We ran r2SCAN on V_O + F near the interface of a-Al$_{2}$O$_{3}$ on a-SiO$_{2}$ (0.5 Å from interface 1 on the amorphous SiO$_{2}$ side) (remark: one site in one model; a metastable level in HSE06; includes a wider rearrangement of the stack; the same calculation in HSE06 missed its lab check) and found that its ε(+1/0) − E$_{VBM}$, a-Al$_{2}$O$_{3}$ is 3.97 eV and its ε(0/-1) − E$_{VBM}$, a-Al$_{2}$O$_{3}$ is 2.84 eV.